DFT results

RuI₂ adsorbate on RuAl(100), Al-terminated
functional: rev-vdW-DF2
smallest bond length between Ru of the adsorbate and Al of the surface: 2.50 Å
shortest bond between an Ru atom of the adsorbate and an Ru atom of the surface: 3.05 Å
smallest bond length between I of the adsorbate and Al of the surface: 2.88 Å
d_Ru–I of the adsorbed species: 2.70 Å